{"compound": "a-InGaZnO4", "system": "Ga atom (bonded to 5 O; 3.72 Å from the defect) at an O vacancy holding one H (charge +1; as H on metal; the missing O was bonded to 2 Ga and 1 Zn; nearest metals Ga at 1.8 Å, Zn at 2.0 Å, Ga at 2.8 Å, In at 2.9 Å and In at 3.4 Å)", "method": "r2SCAN", "remark": "not checked against measurements; a learned potential made the glass; includes a lasting rearrangement of the glass; without the cell's charged background, about 0.2 eV higher per unit of positive charge; with the core hole its sign may differ", "initial-state Ga 1s core-level binding energy shift relative to the Ga average in the defect-free film [eV]": 0.07, "initial-state Ga 1s core-level binding energy shift relative to the same atom in the defect-free structure [eV]": 0.02}
{"compound": "amorphous Ga2O3", "system": "Ga atom (bonded to 4 O; to 5 O without the defect; 2.39 Å from the defect) at an O vacancy holding one H (charge +1; as H on metal; the missing O was bonded to 3 Ga; nearest metals Ga at 1.7 Å, Ga at 1.8 Å, Ga at 2.4 Å, Ga at 3.0 Å and Ga at 3.1 Å)", "method": "r2SCAN", "remark": "not checked against measurements; a learned potential made the glass; includes a lasting rearrangement of the glass; without the cell's charged background, about 0.2 eV higher per unit of positive charge; with the core hole its sign may differ", "initial-state Ga 1s core-level binding energy shift relative to the Ga average in the defect-free film [eV]": -0.10, "initial-state Ga 1s core-level binding energy shift relative to the same atom in the defect-free structure [eV]": 0.44}